Q: What does r²SCAN give for a Zn atom (bonded to 4 O; 3.07 Å from the defect) at interstitial H (charge +1; as a hydroxyl; nearest metals Ga at 2.4 Å, Ga at 2.4 Å, Ga at 2.5 Å, Ga at 2.9 Å and Zn at 3.1 Å) in amorphous ternary oxide containing gallium and zinc in a mole ratio of 5 to 1 (remark: not checked against measurements; a learned potential made the glass; without the cell's charged background, about 0.2 eV higher per unit of positive charge; with the core hole its sign may differ)?
A: The initial-state contribution to the Zn 1s binding energy shift from the average over Zn atoms in the defect-free film is -0.42 eV and the initial-state Zn 1s core-level binding energy shift relative to the same atom in the defect-free structure is 0.07 eV.

Q: What does r²SCAN give for a Zn atom (bonded to 5 O; to 4 O without the defect; 3.51 Å from the defect) at an O vacancy holding one H (charge -1; as H on metal; the missing O was bonded to 2 In and 1 Ga; nearest metals In at 1.6 Å, In at 2.1 Å, Ga at 2.4 Å, Zn at 3.6 Å and In at 3.9 Å) in amorphous InGaZnO_x (In/Ga/Zn molar ratio 10/1/1) (remark: not checked against measurements; a learned potential made the glass; it may ionize in a larger cell; metals trap two of the electrons, and in HSE06 such forms are almost never as stable as charge +1; without the cell's charged background, about 0.2 eV higher per unit of positive charge; with the core hole its sign may differ)?
A: The initial-state contribution to the Zn 1s binding energy shift from the average over Zn atoms in the defect-free film is -0.32 eV and the initial-state Zn 1s core-level binding energy shift relative to the same atom in the defect-free structure is -0.36 eV.

Q: What does r²SCAN give for a Zn atom (bonded to 4 O; 3.91 Å from the defect) at an O vacancy holding one H (charge -1; as H on metal; the missing O was bonded to 1 Ga and 2 Zn; nearest metals Zn at 1.4 Å, Ga at 1.6 Å, Zn at 2.3 Å, Zn at 3.2 Å and Zn at 3.3 Å) in amorphous ternary oxide containing gallium and zinc in a mole ratio of 1 to 2 (remark: not checked against measurements; a learned potential made the glass; metals trap two of the electrons, and in HSE06 such forms are almost never as stable as charge +1; without the cell's charged background, about 0.2 eV higher per unit of positive charge; with the core hole its sign may differ)?
A: The initial-state contribution to the Zn 1s binding energy shift from the average over Zn atoms in the defect-free film is -0.15 eV and the initial-state Zn 1s core-level binding energy shift relative to the same atom in the defect-free structure is 0.01 eV.

Q: What does r²SCAN give for a Zn atom (bonded to 4 O and 1 H; to 5 O without the defect; 2.17 Å from the defect) at interstitial H (charge -1; as H on metal; nearest metals Zn at 1.9 Å, In at 1.9 Å, Zn at 2.1 Å, Zn at 2.2 Å and In at 3.4 Å) in amorphous InGaZnO_x (In/Ga/Zn molar ratio 2/1/3) (remark: not checked against measurements; a learned potential made the glass; usually not the lowest form at this charge; includes a lasting rearrangement of the glass; without the cell's charged background, about 0.2 eV higher per unit of positive charge; with the core hole its sign may differ)?
A: The initial-state contribution to the Zn 1s binding energy shift from the average over Zn atoms in the defect-free film is -0.14 eV and the initial-state Zn 1s core-level binding energy shift relative to the same atom in the defect-free structure is 0.10 eV.

Task: estimate the r²SCAN result for a Zn atom (bonded to 6 O; to 4 O without the defect; 3.80 Å from the defect) at interstitial H (charge -1; as a hydroxyl; nearest metals Zn at 2.3 Å, In at 2.4 Å, Zn at 2.5 Å, Zn at 2.6 Å and In at 3.1 Å) in amorphous In-Zn oxide (In:Zn = 1:2) (remark: not checked against measurements; a learned potential made the glass; it may ionize in a larger cell; metals trap two of the electrons, and in HSE06 such forms are almost never as stable as charge +1; includes a lasting rearrangement of the glass; without the cell's charged background, about 0.2 eV higher per unit of positive charge; with the core hole its sign may differ).
Answer: initial-state contribution to the Zn 1s binding energy shift from the average over Zn atoms in the defect-free film -0.43 eV and initial-state Zn 1s core-level binding energy shift relative to the same atom in the defect-free structure -0.53 eV

Q: What does r²SCAN give for a Zn atom (bonded to 4 O; 3.45 Å from the defect) at an O vacancy (charge 0; the missing O was bonded to 2 In and 1 Ga; nearest metals In at 1.3 Å, In at 1.8 Å, Ga at 2.9 Å, Zn at 3.3 Å and Zn at 3.5 Å) in amorphous In-Ga-Zn oxide (In:Ga:Zn = 1:3:2) (remark: not checked against measurements; a learned potential made the glass; with the core hole its sign may differ)?
A: The initial-state contribution to the Zn 1s binding energy shift from the average over Zn atoms in the defect-free film is -0.18 eV and the initial-state Zn 1s core-level binding energy shift relative to the same atom in the defect-free structure is 0.06 eV.

Task: estimate the r²SCAN result for a Zn atom (bonded to 4 O; 3.96 Å from the defect) at an O vacancy holding one H (charge +1; as H on metal; the missing O was bonded to 1 In and 2 Zn; nearest metals Zn at 1.8 Å, Zn at 1.9 Å, In at 2.4 Å, In at 3.4 Å and Zn at 3.5 Å) in amorphous ternary oxide containing indium and zinc in a mole ratio of 1 to 1 (remark: not checked against measurements; a learned potential made the glass; without the cell's charged background, about 0.2 eV higher per unit of positive charge; with the core hole its sign may differ).
Answer: initial-state contribution to the Zn 1s binding energy shift from the average over Zn atoms in the defect-free film -0.36 eV and initial-state Zn 1s core-level binding energy shift relative to the same atom in the defect-free structure 0.09 eV

Task: estimate the r²SCAN result for a Zn atom (bonded to 4 O; 3.53 Å from the defect) at an O vacancy holding one H (charge +1; as H on metal; the missing O was bonded to 1 In, 1 Ga and 1 Zn; nearest metals Ga at 1.8 Å, Zn at 2.3 Å, In at 2.6 Å, Ga at 3.2 Å and Zn at 3.3 Å) in amorphous InGaZnO_x (In/Ga/Zn molar ratio 1/2/1) (remark: not checked against measurements; a learned potential made the glass; without the cell's charged background, about 0.2 eV higher per unit of positive charge; with the core hole its sign may differ).
Answer: initial-state contribution to the Zn 1s binding energy shift from the average over Zn atoms in the defect-free film 0.03 eV and initial-state Zn 1s core-level binding energy shift relative to the same atom in the defect-free structure -0.03 eV

Q: What does r²SCAN give for a Zn atom (bonded to 4 O; 3.71 Å from the defect) at an O vacancy with one H 2.0 Å away (charge -1; as H on metal; the missing O was bonded to 1 In and 2 Ga; the metals nearest to the vacant site are In at 1.5 Å, Ga at 2.0 Å, Ga at 2.6 Å, Zn at 3.3 Å and Ga at 3.4 Å) in amorphous InGaZnO_x (In/Ga/Zn molar ratio 2/3/1) (remark: not checked against measurements; a learned potential made the glass; it may ionize in a larger cell; metals trap two of the electrons, and in HSE06 such forms are almost never as stable as charge +1; without the cell's charged background, about 0.2 eV higher per unit of positive charge; with the core hole its sign may differ)?
A: The initial-state contribution to the Zn 1s binding energy shift from the average over Zn atoms in the defect-free film is 0.26 eV and the initial-state Zn 1s core-level binding energy shift relative to the same atom in the defect-free structure is -0.02 eV.

Q: What does r²SCAN give for a Zn atom (bonded to 5 O; to 4 O without the defect; 2.90 Å from the defect) at interstitial H (charge -1; as a hydroxyl; nearest metals In at 2.6 Å, Zn at 2.7 Å, In at 2.7 Å, Zn at 2.9 Å and Zn at 2.9 Å) in amorphous In-Zn oxide (In:Zn = 1:3) (remark: not checked against measurements; a learned potential made the glass; it may ionize in a larger cell; metals trap two of the electrons, and in HSE06 such forms are almost never as stable as charge +1; includes a lasting rearrangement of the glass; without the cell's charged background, about 0.2 eV higher per unit of positive charge; with the core hole its sign may differ)?
A: The initial-state contribution to the Zn 1s binding energy shift from the average over Zn atoms in the defect-free film is -0.41 eV and the initial-state Zn 1s core-level binding energy shift relative to the same atom in the defect-free structure is -0.28 eV.

Task: estimate the r²SCAN result for a Zn atom (neighbours O at 1.97 and 2.02 Å; H at 1.67 Å; nearest metal Ga at 2.70 Å; 1.67 Å from the defect) at an O vacancy with one H 2.5 Å away (charge -1; as H on metal; the missing O was bonded to 1 Ga and 3 Zn; the metals nearest to the vacant site are Ga at 1.6 Å, Zn at 1.6 Å, Zn at 1.7 Å, Zn at 2.5 Å and Ga at 3.2 Å) in amorphous ternary oxide containing gallium and zinc in a mole ratio of 1 to 5 (remark: not checked against measurements; a learned potential made the glass; metals trap two of the electrons, and in HSE06 such forms are almost never as stable as charge +1; without the cell's charged background, about 0.2 eV higher per unit of positive charge; with the core hole its sign may differ).
Answer: initial-state contribution to the Zn 1s binding energy shift from the average over Zn atoms in the defect-free film 1.07 eV and initial-state Zn 1s core-level binding energy shift relative to the same atom in the defect-free structure 1.30 eV

Task: estimate the r²SCAN result for a Zn atom (bonded to 4 O; 3.94 Å from the defect) at interstitial H (charge +1; as a hydroxyl; nearest metals In at 2.5 Å, Zn at 2.5 Å, Zn at 2.6 Å, Zn at 2.8 Å and Zn at 2.8 Å) in amorphous In-Zn oxide (In:Zn = 1:5) (remark: not checked against measurements; a learned potential made the glass; includes a lasting rearrangement of the glass; without the cell's charged background, about 0.2 eV higher per unit of positive charge; with the core hole its sign may differ).
Answer: initial-state contribution to the Zn 1s binding energy shift from the average over Zn atoms in the defect-free film 0.12 eV and initial-state Zn 1s core-level binding energy shift relative to the same atom in the defect-free structure -0.09 eV

Q: What does r²SCAN give for a Zn atom (bonded to 4 O; 3.07 Å from the defect) at an O vacancy holding one H (charge -1; as H on metal; the missing O was bonded to 4 Zn; nearest metals Zn at 1.6 Å, Zn at 1.8 Å, Zn at 1.8 Å, Zn at 2.3 Å and Zn at 3.1 Å) in amorphous InGaZnO_x (In/Ga/Zn molar ratio 1/3/6) (remark: not checked against measurements; a learned potential made the glass; metals trap two of the electrons, and in HSE06 such forms are almost never as stable as charge +1; without the cell's charged background, about 0.2 eV higher per unit of positive charge; with the core hole its sign may differ)?
A: The initial-state contribution to the Zn 1s binding energy shift from the average over Zn atoms in the defect-free film is 0.08 eV and the initial-state Zn 1s core-level binding energy shift relative to the same atom in the defect-free structure is -0.22 eV.

Q: What does r²SCAN give for a Zn atom (neighbours O at 1.84, 1.90, 2.04 and 2.16 Å; nearest metal In at 3.00 Å; 3.02 Å from the defect) at interstitial H (charge +1; as a hydroxyl; nearest metals Zn at 2.5 Å, In at 2.7 Å, Zn at 3.0 Å, Zn at 3.1 Å and Ga at 3.4 Å) in reduced-density amorphous InGaZnO4 (ρ = 5.24 g cm⁻³) (remark: not checked against measurements; a learned potential made the glass; includes a lasting rearrangement of the glass; without the cell's charged background, about 0.2 eV higher per unit of positive charge; with the core hole its sign may differ)?
A: The initial-state contribution to the Zn 1s binding energy shift from the average over Zn atoms in the defect-free film is -0.14 eV and the initial-state Zn 1s core-level binding energy shift relative to the same atom in the defect-free structure is 0.73 eV.

Q: What does r²SCAN give for a Zn atom (bonded to 5 O; 3.16 Å from the defect) at interstitial H (charge +1; as a hydroxyl; nearest metals Ga at 2.5 Å, In at 2.6 Å, In at 2.7 Å, In at 2.8 Å and In at 2.8 Å) in amorphous InGaZnO_x (In/Ga/Zn molar ratio 3/2/1) (remark: not checked against measurements; a learned potential made the glass; without the cell's charged background, about 0.2 eV higher per unit of positive charge; with the core hole its sign may differ)?
A: The initial-state contribution to the Zn 1s binding energy shift from the average over Zn atoms in the defect-free film is -0.31 eV and the initial-state Zn 1s core-level binding energy shift relative to the same atom in the defect-free structure is -0.13 eV.

Task: estimate the r²SCAN result for a Zn atom (bonded to 4 O; 3.75 Å from the defect) at two interstitial H from a split H2 (charge 0; as one H on metal and a hydroxyl; the metals nearest to either H are Zn at 1.7 Å, In at 2.1 Å, In at 2.6 Å, In at 2.8 Å and In at 2.9 Å) in amorphous ternary oxide containing indium and zinc in a mole ratio of 2 to 1 (remark: not checked against measurements; a learned potential made the glass; with the core hole its sign may differ).
Answer: initial-state contribution to the Zn 1s binding energy shift from the average over Zn atoms in the defect-free film 0.23 eV and initial-state Zn 1s core-level binding energy shift relative to the same atom in the defect-free structure -0.05 eV

Q: What does r²SCAN give for a Zn atom (bonded to 4 O; 3.53 Å from the defect) at interstitial H (charge +1; as a hydroxyl; nearest metals Ga at 2.4 Å, Ga at 2.4 Å, Zn at 2.5 Å, Zn at 2.6 Å and Zn at 2.9 Å) in amorphous Ga-Zn oxide (Ga:Zn = 1:1) (remark: not checked against measurements; a learned potential made the glass; without the cell's charged background, about 0.2 eV higher per unit of positive charge; with the core hole its sign may differ)?
A: The initial-state contribution to the Zn 1s binding energy shift from the average over Zn atoms in the defect-free film is 0.05 eV and the initial-state Zn 1s core-level binding energy shift relative to the same atom in the defect-free structure is 0.01 eV.

Task: estimate the r²SCAN result for a Zn atom (bonded to 4 O; 2.42 Å from the defect) at interstitial H (charge -1; as H on metal; nearest metals In at 1.8 Å, In at 2.0 Å, Zn at 2.4 Å, Zn at 2.7 Å and In at 3.2 Å) in amorphous InGaZnO_x (In/Ga/Zn molar ratio 2/1/2) (remark: not checked against measurements; a learned potential made the glass; usually not the lowest form at this charge; without the cell's charged background, about 0.2 eV higher per unit of positive charge; with the core hole its sign may differ).
Answer: initial-state contribution to the Zn 1s binding energy shift from the average over Zn atoms in the defect-free film -0.76 eV and initial-state Zn 1s core-level binding energy shift relative to the same atom in the defect-free structure -0.55 eV

Task: estimate the r²SCAN result for a Zn atom (bonded to 4 O; 2.91 Å from the defect) at interstitial H (charge -1; as a hydroxyl; nearest metals Ga at 2.3 Å, Ga at 2.4 Å, In at 2.8 Å, In at 2.8 Å and Zn at 2.9 Å) in amorphous InGaZnO_x (In/Ga/Zn molar ratio 1/1/2) (remark: not checked against measurements; a learned potential made the glass; it may ionize in a larger cell; metals trap two of the electrons, and in HSE06 such forms are almost never as stable as charge +1; includes a lasting rearrangement of the glass; without the cell's charged background, about 0.2 eV higher per unit of positive charge; with the core hole its sign may differ).
Answer: initial-state contribution to the Zn 1s binding energy shift from the average over Zn atoms in the defect-free film 0.08 eV and initial-state Zn 1s core-level binding energy shift relative to the same atom in the defect-free structure -0.31 eV

Task: estimate the r²SCAN result for a Zn atom (bonded to 4 O; 3.93 Å from the defect) at interstitial H (charge +1; as a hydroxyl; nearest metals Ga at 2.4 Å, Zn at 2.4 Å, Ga at 2.6 Å, Ga at 3.1 Å and Ga at 3.3 Å) in amorphous ternary oxide containing gallium and zinc in a mole ratio of 2 to 1 (remark: not checked against measurements; a learned potential made the glass; without the cell's charged background, about 0.2 eV higher per unit of positive charge; with the core hole its sign may differ).
Answer: initial-state contribution to the Zn 1s binding energy shift from the average over Zn atoms in the defect-free film 0.30 eV and initial-state Zn 1s core-level binding energy shift relative to the same atom in the defect-free structure 0.15 eV

Task: estimate the r²SCAN result for a Zn atom (bonded to 4 O; 3.99 Å from the defect) at interstitial H (charge -1; as a hydroxyl; nearest metals Ga at 2.3 Å, Zn at 2.6 Å, In at 2.7 Å, Ga at 2.8 Å and In at 2.8 Å) in amorphous InGaZnO_x (In/Ga/Zn molar ratio 3/1/2) (remark: not checked against measurements; a learned potential made the glass; it may ionize in a larger cell; metals trap two of the electrons, and in HSE06 such forms are almost never as stable as charge +1; without the cell's charged background, about 0.2 eV higher per unit of positive charge; with the core hole its sign may differ).
Answer: initial-state contribution to the Zn 1s binding energy shift from the average over Zn atoms in the defect-free film -0.07 eV and initial-state Zn 1s core-level binding energy shift relative to the same atom in the defect-free structure -0.07 eV

Task: estimate the r²SCAN result for a Zn atom (bonded to 5 O; 3.76 Å from the defect) at an O vacancy holding one H (charge +1; as H on metal; the missing O was bonded to 1 In and 2 Ga; nearest metals Ga at 1.8 Å, Ga at 1.9 Å, In at 2.4 Å, Ga at 3.2 Å and Ga at 3.5 Å) in amorphous In-Ga-Zn oxide (In:Ga:Zn = 1:4:1) (remark: not checked against measurements; a learned potential made the glass; without the cell's charged background, about 0.2 eV higher per unit of positive charge; with the core hole its sign may differ).
Answer: initial-state contribution to the Zn 1s binding energy shift from the average over Zn atoms in the defect-free film -0.36 eV and initial-state Zn 1s core-level binding energy shift relative to the same atom in the defect-free structure 0.05 eV

Task: estimate the r²SCAN result for a Zn atom (bonded to 4 O; 3.97 Å from the defect) at an O vacancy with one H 3.7 Å away (charge -1; as H on metal; the missing O was bonded to 2 In and 2 Zn; the metals nearest to the vacant site are Zn at 1.8 Å, In at 2.0 Å, Zn at 2.3 Å, In at 2.7 Å and In at 3.4 Å) in amorphous InGaZnO_x (In/Ga/Zn molar ratio 5/1/6) (remark: not checked against measurements; a learned potential made the glass; it may ionize in a larger cell; metals trap two of the electrons, and in HSE06 such forms are almost never as stable as charge +1; without the cell's charged background, about 0.2 eV higher per unit of positive charge; with the core hole its sign may differ).
Answer: initial-state contribution to the Zn 1s binding energy shift from the average over Zn atoms in the defect-free film -0.02 eV and initial-state Zn 1s core-level binding energy shift relative to the same atom in the defect-free structure -0.23 eV